Simulation summary

| formula | space group | functional | remark | bulk over shear modulus | longitudinal sound speed [km/s] | transverse sound speed [km/s] | mean sound speed [km/s] | Debye temperature [K] | minimum lattice thermal conductivity [W/(m K)] |
|---|---|---|---|---|---|---|---|---|---|
| DyCr4Al8 | I4/mmm | DFT (r2SCAN) | metallic, and in good metals electrons carry most of the heat | 1.13 | 6.79 | 4.32 | 4.75 | 559 | 1.3 |
| monoclinic BiRb | No. 14 | r2SCAN+rVV10 | - | 2.13 | 1.88 | 1.01 | 1.13 | 96 | 0.18 |
| trigonal U₂NiO₆ | No. 150 | r2SCAN+U | - | 2.52 | 5.12 | 2.61 | 2.92 | 368 | 1.0 |
| tetragonal Cu₂TbSi₂ | No. 139 | DFT (r2SCAN) | metallic, and in good metals electrons carry most of the heat | 1.57 | 5.66 | 3.33 | 3.69 | 439 | 1.1 |
| rhombohedral Rh₅Ba₆O₁₅ | No. 155 | DFT (r2SCAN) | - | 2.07 | 4.78 | 2.59 | 2.89 | 348 | 0.91 |
| hexagonal RuCaGe₃ | No. 194 | DFT (r2SCAN) | metallic, and in good metals electrons carry most of the heat | 2.42 | 5.06 | 2.61 | 2.93 | 329 | 0.82 |
| monoclinic Au₄Ag₂Sr₃ | No. 12 | DFT (r2SCAN) | metallic, and in good metals electrons carry most of the heat | 2.77 | 2.87 | 1.42 | 1.59 | 161 | 0.37 |
| trigonal AlAu₆La₂ | No. 164 | DFT (r2SCAN) | metallic, and in good metals electrons carry most of the heat | 4.13 | 3.22 | 1.38 | 1.56 | 166 | 0.43 |
| C8H9F8N4NiP | C2/c | r2SCAN+rVV10 | - | 2.67 | 4.73 | 2.36 | 2.65 | 376 | 1.2 |
| orthorhombic In₄Mg₄Ba₃ | No. 71 | DFT (r2SCAN) | metallic, and in good metals electrons carry most of the heat | 1.51 | 3.58 | 2.12 | 2.35 | 221 | 0.43 |
| Dion–Jacobson Nb₃Sr₂RbO₁₀ | - | DFT (r2SCAN) | - | 3.05 | 5.40 | 2.58 | 2.90 | 352 | 0.98 |
| monoclinic Ga₄Mn₃ | No. 12 | DFT (r2SCAN) | metallic, and in good metals electrons carry most of the heat | 2.01 | 4.37 | 2.39 | 2.66 | 318 | 0.82 |